First-principles data

LaScTe2 (space group R3m) by r2SCAN+rVV10 => plasma frequency 1.79 eV, rms Fermi velocity 2.84 ×10⁵ m/s, resistivity times mean free path 47.4 ×10⁻¹⁶ Ω m², lowest plasma frequency 1.59 eV, highest plasma frequency 1.88 eV, resistivity times mean free path along best axis 45.8 ×10⁻¹⁶ Ω m²
CuLa8Si2 (space group C2/m) by r2SCAN meta-GGA => electrons per atom (filled shells, Si 3p) 2.8, band centre from the Fermi level (filled shells, Si 3p) -2.08 eV
AuCa2 (space group Pnma) by r2SCAN meta-GGA => reflectance (450 nm) 67 %, reflectance (550 nm) 70 %, reflectance (633 nm) 67 %, reflectance (650 nm) 67 %
Cl6GaSnTi (space group C2) by r2SCAN+U+rVV10 => net magnetic moment 0.1 μB per atom
Br6CsHfRb (space group P-31c) by r2SCAN+rVV10 => field gradient Vzz (Br) 15.8 ×10²¹ V/m², field gradient's asymmetry (Br) 0.12, quadrupole coupling size (Br) 118 MHz, highest NQR line (Br) 59.0 MHz
CuInSn4 (space group C2/c) by r2SCAN meta-GGA => plasma frequency 5.73 eV, rms Fermi velocity 8.68 ×10⁵ m/s, resistivity times mean free path 14.0 ×10⁻¹⁶ Ω m², lowest plasma frequency 5.14 eV, highest plasma frequency 6.51 eV, resistivity times mean free path along best axis 11.3 ×10⁻¹⁶ Ω m²
Be2LiRh2 (space group P4/mbm) by r2SCAN meta-GGA => mean Bader charge (Li) 0.84 e, mean Bader charge (Rh) -1.92 e, mean Bader charge (Be) 1.50 e
CsF6InMg (space group Imma) by r2SCAN meta-GGA => mean Bader basin volume (Cs) 38.9 Å³, mean Bader basin volume (Mg) 4.4 Å³, mean Bader basin volume (In) 11.1 Å³, mean Bader basin volume (F) 15.9 Å³